crystal, space group, method, remark, energy of mixing from Ga2S2Se and Ga2Te2Se in the I41md structure [meV/atom]
Ga₄TeS₃Se₂, "Cm, No. 8", DFT (r2SCAN), doubtful: the cell and its end members may not have kept one structure, 4.638
Ga₄Te₃SSe₂, "Cm, No. 8", hybrid DFT (HSE06), doubtful: the cell and its end members may not have kept one structure, 7.550